First-principles data

Calculations on (001)-oriented polar orthorhombic HfO$_{2}$ (space group Pca2_1) between short-circuited (110)-oriented molybdenum electrodes (8 cation planes thick, bcc Mo strained to fit the film, abrupt single-domain model, polarization counted from cubic fluorite, with 1/2 N added for each outermost cation at its top interface, polarized away from the top interface) with r²SCAN+rVV10 (remark: not checked against measurements; includes any change in the interface's reconstruction) yield an uncorrected E$_{form}$ relative to the stoichiometric interface, with the nitrogen chemical potential set by N$_{2}$ at 0 K of -2.08 eV per N added.